DFT results

formula & case & theory & remark & binding energy relative to 2 separated H interstitials 6.3 Å deep in amorphous In3GaZn2O8 (positive for binding), with the Fermi level at the a-In3GaZn2O8 CBM [eV] \\
\hline
O-deficient site (V_O) with 2 H added, close to the a-HfO2/a-In3GaZn2O8 interface & at a depth of 0.5 Å in amorphous In3GaZn2O8 from interface 1 & DFT (r2SCAN) & one site in one model; not checked against measurements & -0.70 \\